Simulation summary

## alpha-nickel molybdate, +2.4% (100) biaxial strain
HSE06 hybrid DFT results
maximum first-shell bond length around nickel: 2.123 Å
perpendicular strain ε⊥ along the (100) normal: -2.447 %

## Co4NiPt4Cu in Cm, under 4.5 GPa
GGA-PBEsol results
maximum first-shell bond length around nickel: 2.756 Å
volume strain εV: -1.778 %

## Ni3S in C2/m, under 5 GPa
r2SCAN meta-GGA results
maximum first-shell bond length around nickel: 2.564 Å
volume strain εV: -2.921 %

## nickel digermanide in C2/m, uniaxially strained by +3% along [100]
r2SCAN meta-GGA results
maximum first-shell bond length around nickel: 2.607 Å
average transverse strain: -0.911 %

## Sc2HfNiCu2Al3 in Amm2, +3.6% (001) biaxial strain
r2SCAN meta-GGA results
maximum first-shell bond length around nickel: 2.827 Å
perpendicular strain ε⊥ along the (001) normal: -3.140 %

## Mn4FeNi3 in Pmmm, +2% uniaxial strain along [010]
GGA-PBEsol results
maximum first-shell bond length around nickel: 2.859 Å
average transverse strain: -0.597 %

## VNi5 in Cmmm, uniaxially strained by -3% along [001]
r2SCAN meta-GGA results
maximum first-shell bond length around nickel: 2.543 Å
average transverse strain: 1.194 %

## La4Ni3PtO10 in P-1
HSE06 hybrid DFT results
maximum first-shell bond length around nickel: 2.198 Å

## NbW3Ni4Ge4 in Pm, +1.5% biaxial strain in the (001) plane
r2SCAN meta-GGA results
maximum first-shell bond length around nickel: 2.407 Å
perpendicular strain ε⊥ along the (001) normal: -1.537 %

## MnFeNi2 in Pmmm, +1.5% uniaxial strain along [001]
GGA-PBEsol results
remark: not the ground state; doubtful
maximum first-shell bond length around nickel: 2.505 Å

## Zn2Ni12CuAg in Cmmm, -2.25% (001) biaxial strain
GGA-PBEsol results
maximum first-shell bond length around nickel: 2.627 Å
perpendicular strain ε⊥ along the (001) normal: 2.258 %

## Ni3Cu2Zn3 in Immm
r2SCAN meta-GGA results
maximum first-shell bond length around nickel: 2.942 Å

## NbFeIrNi in Pmmm, -3% (001) biaxial strain
GGA-PBEsol results
maximum first-shell bond length around nickel: 2.652 Å
perpendicular strain ε⊥ along the (001) normal: 2.865 %

## MnFePt2Ni4 in Pmm2, -1.6% (001) biaxial strain
GGA-PBEsol results
maximum first-shell bond length around nickel: 2.672 Å
perpendicular strain ε⊥ along the (001) normal: 1.882 %

## Fe5CoNi in Cm, -3% (100) biaxial strain
r2SCAN meta-GGA results
maximum first-shell bond length around nickel: 2.998 Å
perpendicular strain ε⊥ along the (100) normal: 3.366 %

## Ni3Ag2In in C2, under 5 GPa
r2SCAN meta-GGA results
maximum first-shell bond length around nickel: 3.005 Å
volume strain εV: -3.196 %

## Fe5Ni6Al in Immm, +1.5% uniaxial strain along [001]
GGA-PBEsol results
maximum first-shell bond length around nickel: 2.558 Å
average transverse strain: -0.550 %

## Ni5In3 in Cmmm
r2SCAN meta-GGA results
maximum first-shell bond length around nickel: 2.828 Å

## Co21NiPt2 in Immm
GGA-PBEsol results
maximum first-shell bond length around nickel: 2.490 Å

## NiAgCu6 in Pmm2, +2% biaxial strain in the (010) plane
r2SCAN meta-GGA results
maximum first-shell bond length around nickel: 2.666 Å
perpendicular strain ε⊥ along the (010) normal: -1.468 %

## Mo2WCo5Ni4 in Pmm2, under 4 GPa
r2SCAN meta-GGA results
maximum first-shell bond length around nickel: 2.571 Å
volume strain εV: -1.408 %

## Fe2Co5Ni5 in C2/m, -0.5% (010) biaxial strain
GGA-PBEsol results
maximum first-shell bond length around nickel: 2.482 Å
perpendicular strain ε⊥ along the (010) normal: 0.587 %

## HfNi3Si4 in Pm, -1.5% (010) biaxial strain
r2SCAN meta-GGA results
maximum first-shell bond length around nickel: 2.501 Å
perpendicular strain ε⊥ along the (010) normal: 1.607 %

## MnP-type nickel germanide, -1% (001) biaxial strain
r2SCAN meta-GGA results
maximum first-shell bond length around nickel: 2.832 Å
perpendicular strain ε⊥ along the (001) normal: 1.032 %

## Ti2Ni3 in Cmcm, uniaxially strained by +1% along [100]
r2SCAN meta-GGA results
maximum first-shell bond length around nickel: 2.825 Å
average transverse strain: -0.289 %

## Ir2NiCuAl6 in Amm2, at 10 GPa
r2SCAN meta-GGA results
maximum first-shell bond length around nickel: 3.059 Å
volume strain εV: -5.053 %

## Ni3Si4 in C2/m, +2.4% (010) biaxial strain
r2SCAN meta-GGA results
maximum first-shell bond length around nickel: 2.549 Å
perpendicular strain ε⊥ along the (010) normal: -2.187 %

## Zr3NiGe2Si2 in Pmm2, under 15 GPa
r2SCAN meta-GGA results
maximum first-shell bond length around nickel: 2.453 Å
volume strain εV: -9.473 %

## NiAl2 in C2/m, +1.5% (100) biaxial strain
r2SCAN meta-GGA results
maximum first-shell bond length around nickel: 2.907 Å
perpendicular strain ε⊥ along the (100) normal: -0.812 %

## Fe2PtNi5 in Cmmm, +1% biaxial strain in the (001) plane
GGA-PBEsol results
maximum first-shell bond length around nickel: 2.651 Å
perpendicular strain ε⊥ along the (001) normal: -1.198 %

## Fe7Ni in Pmmm, +1% biaxial strain in the (100) plane
GGA-PBEsol results
maximum first-shell bond length around nickel: 2.445 Å
perpendicular strain ε⊥ along the (100) normal: -1.200 %